Li<sub>2</sub>TlBr<sub>3</sub> [P-4m2] by r2SCAN+rVV10 => formation energy -1.45 eV per atom
Ba<sub>2</sub>Hf<sub>3</sub>Se<sub>8</sub> [C2/m] by r2SCAN+rVV10 => formation energy -1.78 eV per atom
Sr<sub>4</sub>RhSn [C2/c] by r2SCAN meta-GGA => formation energy -0.43 eV per atom
RbCl [Pm-3m] by r2SCAN+rVV10 => formation energy -2.28 eV per atom; vs measured: RbCl (Fm-3m): formation enthalpy -105 kcal/mol (293 K)